First-principles data

r²SCAN+rVV10 predicts that the reaction Si-H + H2S → Si-SH + H2 of one molecule with one Si-H bond in hydrogenated amorphous silicon carbonitride (SiCN:H) with 39% H (modelled as Si36N22C28H54) (at one 1.5 Å bond picked for a low product, with the attacked Si bonded to 1 H, 1 N and 2 C, and the leaving H to 1 Si) (remark: the glass is a bond-switching model) has a zero-point vibrational energy correction for the pre-reactive complex with respect to the separated molecule and glass of 0.03 eV, a zero-point correction to E_TS, with the free gas and the empty glass as reference of -0.03 eV and a change in zero-point energy on reaction, from the free gas and the empty glass to the reacted glass and the free by-product of -0.10 eV.
r²SCAN+rVV10 predicts that the reaction Si-H + H2O → Si-OH + H2 of one molecule with one Si-H bond in a-Si:H with 10 at.% H (H₁₂Si₁₀₈ model) (at one 1.5 Å bond picked for a low transition state, with the attacked Si bonded to H at 1.50, Si at 2.30, Si at 2.32 and Si at 2.32 Å, and the leaving H to 1 Si) (remark: a learned potential made the glass; some cells of the glass have a lower form) has a zero-point vibrational energy correction for the pre-reactive complex with respect to the separated molecule and glass of 0.03 eV, a zero-point correction to E_TS, with the free gas and the empty glass as reference of -0.06 eV and a change in zero-point energy on reaction, from the free gas and the empty glass to the reacted glass and the free by-product of -0.15 eV.
r²SCAN+rVV10 gives the reaction Si-N + HCl → Si-Cl + H-N of one molecule with one Si-N bond in amorphous SiOCN (hydrogen content 11 at.%, cell composition Si₄₀O₄₀N₁₈C₁₀H₁₄) (for a representative 1.74 Å Si–N bond, attacked Si coordinated by 3 O and 1 N, leaving N by 1 H and 2 Si at 107° and 139° to the bond) (remark: the glass is a bond-switching model) a zero-point vibrational energy correction for the pre-reactive complex with respect to the separated molecule and glass of 0.05 eV.
r²SCAN+rVV10 gives the reaction Si-O + H2O → Si-OH + H-O of one molecule with one Si-O bond in fluorosilicate glass (SiOF) with 7% F (modelled as Si36F8O68) (at one 1.62 Å bond picked as typical, with the attacked Si bonded to 4 O, and the leaving O to 2 Si at an angle of 150° to the bond) (remark: the glass is a bond-switching model) a zero-point vibrational energy correction for the pre-reactive complex with respect to the separated molecule and glass of 0.08 eV, a zero-point correction to E_TS, with the free gas and the empty glass as reference of 0.02 eV and a ΔZPE of reaction (vs. free molecule + bare glass) of 0.11 eV.